Simulation summary

When TiNbGe2Si2 (#22) is calculated with PBEsol (remark: without LO-TO splitting), the highest-frequency Γ mode without LO–TO splitting is 378 cm^-1. We ran optB88-vdW on PdGa (#221) (remark: without LO-TO splitting) and found that its highest-frequency Γ mode without LO–TO splitting is 140 cm^-1. When Cs2LiIrCl6 (Fm-3m) is calculated with LDA (remark: doubtful: it includes the strain energy of another functional's geometry), the formation enthalpy is -1.6 eV per atom. We ran HLE16 on KAgAu2Se2 (#12) and found that its m_e* is 0.62 mₑ. When Ga2AlInP4 (#38) is calculated with LDA (remark: doubtful: it includes the strain energy of another functional's geometry), the formation enthalpy is -0.4 eV per atom. When GaB2Sb3 (#156) is calculated with PET-OMAD-S (machine-learned potential), the formation enthalpy is 0.3 eV per atom. When NbCr2C2 (R-3m) (-0.75% uniaxial strain along [1-100]) is calculated with r²SCAN, the mean atomic volume is 10 Å3/atom. When BaCaOS (#186) is calculated with mTASK, the theoretical energy band gap is 5.9 eV.